First-principles data

Q: What does r2SCAN+rVV10 give for an isolated S atom adsorbed on the basal plane of single-layer 1T-PtSe2?
A: The distance to the closest Se atom at the energetically most favorable site is 2.07 angstrom, the Δz from the clean surface's topmost atom, at the most stable binding site is 1.99 angstrom, the net Bader charge at the lowest-energy adsorption site is -0.37 e and the adatom spin moment magnitude (Hirshfeld) at the preferred adsorption site is 0.00 μ_B.

Task: estimate the r2SCAN+rVV10 result for the In monomer on monolayer WSe2.
Answer: nearest Se neighbor distance in the transition-state geometry of the most favorable hop 2.97 angstrom, perpendicular height at the transition state for the most favourable hop, referenced to the clean surface's highest atom 2.50 angstrom, q_Bader at the saddle point of the easiest hop 0.50 e and absolute Hirshfeld spin moment of the adatom at the saddle point of the easiest hop 0.29 μ_B

Task: estimate the r2SCAN+rVV10 result for an isolated Mo atom adsorbed on the basal plane of single-layer 1T-HfSe2.
Answer: distance to the closest Se atom at the energetically most favorable site 2.44 angstrom, Δz from the clean surface's topmost atom, at the most stable binding site 0.65 angstrom, net Bader charge at the lowest-energy adsorption site 0.43 e and adatom spin moment magnitude (Hirshfeld) at the preferred adsorption site 0.00 μ_B